Simulation summary

At the PBEsol on r2SCAN+rVV10 geometries level, a shorted capacitor of wurtzite Al0.67Sc0.33N (0001) on Pt(111) and under Al(111) (8 cation planes thick, ordered alloy with zigzag chains of the rarer cation, fcc Pt and fcc Al strained to fit the film, abrupt single-domain model, polarized away from the top interface) (remark: the same calculation in HSE06 missed its lab check; an electrode reconstructed) shows an electron barrier (interface that the polarization points away from) of 0.83 eV, an electron barrier (interface that the polarization points toward) of 1.93 eV, a hole barrier (interface that the polarization points away from) of 2.14 eV and a hole barrier (interface that the polarization points toward) of 1.05 eV. At the r2SCAN-D4//ωB97X-D3(BJ) level, the gas-phase dissociation GeF(dmamp) → Ge(dmamp) + F (dmamp: 1-dimethylamino-2-methyl-2-propoxo) (remark: not checked against measurements) shows a bond dissociation energy at 0 K of 5.70 eV. According to DFT-PBEsol, rutile-structured TiO2 ((111) film strained 25% of the way to the lattice of MoO2, space group C2/c, the ideal rutile cell's axes a ≤ b, single domain at 0 K and fixed strain) (remark: the same calculation in r2SCAN+rVV10 missed its lab check; undoped rutile TiO2 comes out much too soft) has a mean static permittivity of 300, a static permittivity normal to the film of 360, a static permittivity along a of 185, a static permittivity along b of 185 and a static permittivity along c of 530. According to DFT-HSE06, S at the O position in cubic indium(III) oxide (charge +3, spin 1/2, about C1 symmetry, nucleus: In with 4 O at 2.04 to 2.11 Å and 1 S at 2.51 Å, 2.51 Å from the atom with the most spin) (remark: this charge is never the stable one; the isotropic part lacks core polarization) has a principal ¹¹⁵In hyperfine value (smallest in size) of -70.1 MHz, a principal ¹¹⁵In hyperfine value (middle in size) of -113 MHz and a principal ¹¹⁵In hyperfine value (largest in size) of -115 MHz. At the rev-vdW-DF2 level, imidazole adsorbed on TiN(111), with a full layer of O in the places of the next N (coverage 1.08 per nm², intact) (remark: an idealized termination; a bond of the surface opens) shows a shortest bond from adsorbate N to surface Ti of 2.10 Å. At the RPBE//rev-vdW-DF2 level, Rh(cyclo[CH2CH2CHCHCH2CHCHCH]) adsorbed on Rh(211) (remark: the same calculation in rev-vdW-DF2 missed its lab check) shows a formation energy (against Rh(s), CH4(g) and H2(g)) of 8.83 eV. According to optB88-vdW//rev-vdW-DF2, the elementary step *SiClOC(CH3)(CHC(CH3)(O)) → *acac + *SiCl over NiSi2(111) (Si-terminated) (acac: acetylacetonate) (remark: the same calculation in rev-vdW-DF2 missed its lab check) has an activation barrier from the adsorbed reactant of 1.22 eV. According to PBEsol on HSE06 geometries, Ge at the Si position complexed with a H interstitial defect in 4H-silicon carbide [P63mc] (4H polytype, charge 0, spin 1/2, on the quasi-cubic site of Si, about Cs symmetry, nucleus: C with 3 Si at 1.87 to 1.90 Å, 1 Ge at 1.96 Å and 1 H at 2.11 Å, 2.11 Å from the atom with the most spin, mean of 2 alike) (remark: this charge is never the stable one) has an isotropic ¹³C hyperfine coupling a of 18.6 MHz, an axial ¹³C hyperfine coupling b (A∥ = a + 2b) of 3.72 MHz and a net spin on the atom (in its Voronoi cell) of 0.036 electrons. According to ωB97M-V//ωB97X-D3(BJ), the gas-phase dissociative ionization e⁻ + Sn(NEtMe)4 → Sn(NEtMe)3 + NEtMe⁺ (rearranged) + 2 e⁻ (remark: not checked against measurements) has a thermochemical threshold energy at 0 K of 7.68 eV. According to B3LYP-D4/C-PCM with 12 explicit outer waters, [Sc(H2O)7]³⁺ dissolved in water (capped octahedral, singlet) has a mean bond length from Sc to water of 2.197 Å, a mean number of hydrogen bonds donated to the outer waters of 12.5 and a mean number of hydrogen bonds accepted from the outer waters of 2. At the HSE06 on r2SCAN geometries level, the (110) antiphase boundary in zinc telluride [F-43m] (after sliding sideways from the ideal structure, repeated every 30 Å) (remark: not checked against measurements) shows a calculated band gap narrowing of 1.087 eV, a valence band edge relative to the perfect crystal's of 0.598 eV, a conduction band edge relative to the perfect crystal's of -0.490 eV and a calculated band gap without the fault of 2.238 eV. At the ωB97M-V/SMD//B3LYP-D4 level, Si(OSiH3)(CH3)2–OSiH3 + HF (aqueous Si–O cleavage, low-k organosilicate cluster model) (3 further explicit waters, etchant at 1 mol/L, associative path) (remark: this method missed its lab check) shows an electronic energy of the reactant complex relative to the separated reactants of -22.8 kJ/mol, an electronic energy of the first transition state relative to the separated reactants (Si-F forms and 2 H transfers) of 29.3 kJ/mol, an electronic energy of the intermediate relative to the separated reactants (adduct) of 20.1 kJ/mol, an electronic energy of the second transition state relative to the separated reactants (Si-O breaks and 2 H transfers) of 27.1 kJ/mol and an electronic energy of the product complex relative to the separated reactants of -38.2 kJ/mol. At the PBE0-D3(BJ)//ωB97X-D3(BJ) level, the gas-phase ligand exchange Ni(CH2CHCH2)Cp + SiH3N(CH3)2 → Ni(N(CH3)2)Cp + SiH3CH2CHCH2 (remark: not checked against measurements; spin-contaminated; part of the path wasn't followed, so the barrier may be higher) shows a transition-state enthalpy at 298 K (relative to the separated reactants, singlet path) of 119.6 kJ/mol. According to rev-vdW-DF2 with HSE06 band edges, As at the Si position in GeSi3 [P-4m2] (an ordered alloy, on the 2g site with 2 Si + 2 Ge neighbours at a mean 2.38 Å, with the pure elements as reservoirs) (remark: not checked against measurements) has a formation energy with Fermi level in mid gap of 0.18 eV and a most stable charge with Fermi level in mid gap of 1 e. According to B2GP-PLYP-D3(BJ)//ωB97X-D3(BJ), gaseous Mo(MeCp)(CO) (name: carbonyl(methylcyclopentadienyl)molybdenum) (remark: not checked against measurements; a ground state's spin is unsure; spin-contaminated) has a vertical electron affinity of 0.63 eV. According to LC-ωPBE-D3(BJ)/SMD//B3LYP-D4, the aqueous cleavage of the Si-N bond of Si(NH2)2F-NHSiH3 (a cluster model of silicon nitride) by water (helped by NH4⁺) (3 further explicit waters, etchant at 1 mol/L, associative path) (remark: this method missed its lab check; ωB97M-V's Si-N barriers are far below those from measured etch rates) has a Gibbs energy barrier at 25 °C (largest rise from the reactants or any minimum reached first) of 47.8 kJ/mol and a log10 of the Eyring rate per bond in s⁻¹ (25 °C, 1 mol/L of etchant) of 4.4. According to r2SCAN+rVV10, a bilayer of α-In2Se3 (fourfold side up) on α-In2Se3 (fourfold side down) in AbBcA AcBbA stacking (at +1% biaxial strain, sites lettered from the bottom, anions in capitals) (remark: not checked against measurements) has an energy relative to AbBcA BaCcB stacking of 105.58 meV per unit cell and an interlayer spacing between the facing atomic planes of 3.899 Å. At the r2SCAN + Kubo-Greenwood on PBEsol geometries level, randomly placed Ti atoms on Al sites in TiAl [P4/mmm] (5.9 per 100 lattice sites, or 12% of the Al sites, atoms at rest, averaged over directions) (remark: not checked against measurements) shows a residual resistivity of 90.3 μΩ cm and a residual resistivity per defect concentration of 15 μΩ cm per % of sites. At the r2SCAN ΔSCF level, Sb on Ga's site in CuAu-I ordered InGaAs2 [P-4m2] (In and Ga in alternate (001) planes (the real alloy is mostly random), charge +2, atom: In with 4 As at 2.61 to 2.67 Å, 4.2 Å from the defect) (remark: such values missed their lab check, which had only other elements; one k-point can split like atoms by about 0.3 eV) shows a core-level In 3d binding-energy shift (relative to the perfect crystal) of 0.48 eV, an initial-state part of the In 3d shift (relative to the perfect crystal) of 0.49 eV and a final-state (screening) part of the In 3d shift (relative to the perfect crystal) of -0.01 eV. According to rev-vdW-DF2, the dissociation of adsorbed BCl into adsorbed B and Cl on Co(0001) has a B-Cl distance in the transition state (breaking bond) of 2.23 Å, a magnitude of the transition state's imaginary frequency (rigid slab) of 168 cm-1, a net Bader charge on the adsorbate in the transition state of -0.39 e and a zero-point correction to the forward barrier of -0.02 eV. At the scalar-relativistic r2SCAN level, the isolated neutral Br–Pt diatomic system (lowest electronic state found) shows a highest occupied orbital energy (0.35 Å apart) of -4.29 eV, a highest occupied orbital energy (0.4 Å apart) of -4.17 eV, a highest occupied orbital energy (0.45 Å apart) of -4.12 eV, a highest occupied orbital energy (0.5 Å apart) of -3.69 eV, a highest occupied orbital energy (0.6 Å apart) of -3.05 eV and a highest occupied orbital energy (0.7 Å apart) of -2.90 eV. According to PBEsol on r2SCAN geometries, Ag_Ir at the ISF on the (111) plane in iridium [Fm-3m] (remark: not checked against measurements) has a segregation energy (on the site nearest the fault plane, negative if bound) of -0.239 eV. According to HSE06 on r2SCAN geometries, a Zn atom (bonded to 5 O at 2.00 to 2.24 Å) in amorphous indium-zinc oxide (1:2 In:Zn) (defect-free, quenched sample 2) (remark: such values missed their lab check; a learned potential made the glass) has a quadrupole coupling C_Q of ⁶⁷Zn of -10.9 MHz. At the transition-state theory on rev-vdW-DF2//r2SCAN+rVV10 level, tetrakis(ethylmethylamido)hafnium adsorbed on Cu (100), bare (1.01 nm² cell) (remark: this method missed its lab check on desorption; crowded by its periodic images) shows a Arrhenius activation energy of molecular desorption (250 °C) of 1.50 eV, a log10 of the rate constant of molecular desorption in s⁻¹ (150 °C) of 4.9, a log10 of the rate constant of molecular desorption in s⁻¹ (250 °C) of 8.3, a log10 of the rate constant of molecular desorption in s⁻¹ (350 °C) of 10.6 and a log10 of the rate constant of molecular desorption in s⁻¹ (450 °C) of 12.2.